RhFe₃N in Pm3̄m was studied in DFT-PBE (remark: doubtful), where its longitudinal wave velocity of the polycrystalline aggregate equals 6.008 km/s, its transverse wave speed c_T in a polycrystalline solid equals 2.973 km/s and its Debye temperature (elastic) equals 441.2 K.

CsCl-type RuSi in Pm-3m was studied in DFT-r2SCAN, where its longitudinal wave velocity of the polycrystalline aggregate equals 7.116 km/s, its transverse wave speed c_T in a polycrystalline solid equals 3.682 km/s and its Debye temperature (elastic) equals 530.9 K.

Within GFN1-xTB (tight binding), Ge is found to have a longitudinal wave velocity of the polycrystalline aggregate of 4.794 km/s, a transverse wave speed c_T in a polycrystalline solid of 2.591 km/s and a Debye temperature (elastic) of 296.9 K. In experiments on it, the longitudinal speed of sound is 5400 m/s, the transverse speed of sound is 3.1 km/s (293 K) and the Debye temperature is 360 K (3-layer polytype, calorimetric, fitted where Cm = half of 3R).

HgLi₃ in Pm3̄m (constrained to the Ag₃Hg lattice) was studied in MACE-MPA-0 (machine-learned potential), where its longitudinal wave velocity of the polycrystalline aggregate equals 2.592 km/s, its transverse wave speed c_T in a polycrystalline solid equals 1.461 km/s and its Debye temperature (elastic) equals 181.4 K.

cuprite-structure Ag₂O was studied in DFT-PBE, where its longitudinal wave velocity of the polycrystalline aggregate equals 3.225 km/s, its transverse wave speed c_T in a polycrystalline solid equals 0.480 km/s and its Debye temperature (elastic) equals 61.57 K. In experiments on it, the Debye temperature is 90 K.

Within MACE-MPA-0 (machine-learned potential), PbZrSr₂O₆ in Fm3̄m is found to have a longitudinal wave velocity of the polycrystalline aggregate of 6.031 km/s, a transverse wave speed c_T in a polycrystalline solid of 3.255 km/s and a Debye temperature (elastic) of 436.7 K.

B1 CsF was studied in DFT-r2SCAN, where its longitudinal wave velocity of the polycrystalline aggregate equals 2.933 km/s, its transverse wave speed c_T in a polycrystalline solid equals 1.506 km/s and its Debye temperature (elastic) equals 166.9 K. In the lab, it shows a Debye temperature of 245 K (from measurements near half the Debye temperature).

Within DFT-PBEsol, FeBiSr₂O₆ in Fm3̄m (remark: not the ground state; doubtful) is found to have a longitudinal wave velocity of the polycrystalline aggregate of 5.037 km/s, a transverse wave speed c_T in a polycrystalline solid of 2.114 km/s and a Debye temperature (elastic) of 300.2 K.

Within PET-OMat-S (machine-learned potential), cubic Laves phase Al₂Sc is found to have a longitudinal wave velocity of the polycrystalline aggregate of 7.810 km/s, a transverse wave speed c_T in a polycrystalline solid of 4.889 km/s and a Debye temperature (elastic) of 609.4 K.

NaCo4Sb12 in Im-3 was studied in PET-OMat-S (machine-learned potential), where its longitudinal wave velocity of the polycrystalline aggregate equals 4.430 km/s, its transverse wave speed c_T in a polycrystalline solid equals 2.572 km/s and its Debye temperature (elastic) equals 300.1 K.

Within MACE-MPA-0 (machine-learned potential), RuGe in Pm3̄m is found to have a longitudinal wave velocity of the polycrystalline aggregate of 5.921 km/s, a transverse wave speed c_T in a polycrystalline solid of 2.849 km/s and a Debye temperature (elastic) of 397.1 K.

Within DFT-PBE, Sc₃BSn in Pm3̄m (constrained to the Sc₃BPb lattice) is found to have a longitudinal wave velocity of the polycrystalline aggregate of 6.223 km/s, a transverse wave speed c_T in a polycrystalline solid of 3.934 km/s and a Debye temperature (elastic) of 470.2 K.